4H-SiC (space group P63mc), interstitial C next to interstitial N, 4H polytype, charge +1, Cs symmetry, local vibrational mode: the highest of 5 by r2SCAN => share of the mode's kinetic energy (on the defect's C) 0.61, share of the mode's kinetic energy (on a C 1.34 Å from the defect's C) 0.29, share of the mode's kinetic energy (on a C 1.42 Å from the defect's C) 0.09, angle of the motion from the c axis (for the defect's C) 33 degrees